First-principles data

a-InGaZnO4 (cooling rate 270 K/ps), In atom (bonded to 6 O; 2.59 Å from the defect) at interstitial H (charge -1; as a hydroxyl; nearest metals In at 2.6 Å, In at 2.7 Å, Ga at 2.8 Å, In at 2.8 Å and In at 3.0 Å) by LAK on r2SCAN geometries (remark: such values missed their lab check, which had only other elements; a learned potential made the glass; metals trap two of the electrons, and in HSE06 such forms are almost never as stable as charge +1; includes a lasting rearrangement of the glass) -> C_Q(¹¹⁵In) -182 MHz